formula, system, method, remark, result
amorphous InGaZnO4 (cooled at 3 K/ps), "Zn atom (bonded to 4 O; 3.28 Å from the defect) at interstitial H (charge +1; as a hydroxyl; nearest metals Ga at 2.3 Å, Ga at 2.6 Å, In at 2.8 Å, In at 3.1 Å and In at 3.1 Å)", r2SCAN, such values missed their lab check; a learned potential made the glass, nuclear quadrupole coupling constant C_Q of ⁶⁷Zn 29.5 MHz; electric field gradient asymmetry parameter 0.50
α-cristobalite SiO2(101) with 4.9 single silanols per nm², "C atom (in C3H10N, which has no bond to the surface; bonded to 3 H and C) of reacted HNEtMe (turned into C3H10N (with H from the slab, with no bond to the surface)), coverage 0.61 per nm²", r²SCAN on r²SCAN+rVV10 geometries, other products may be lower, "ground-state QTAIM charge of C -0.01 e; Bader charge on core-ionised C, counting the hole's positive charge -1.11 e; increase in the adsorbate's Bader electron population with the core hole (an overestimate of the charge transfer) 0.06"